PtTe (space group R-3m) by r2SCAN+D3(BJ) => density of states within about 0.4 eV of the Fermi level 0.431 states/eV per atom
Mo2Re2S5Te3 (space group Pm), neutral Re vacancy (4-fold site), 48-atom cell by HISS => density of states within about 0.4 eV of the Fermi level 0.255 states/eV per atom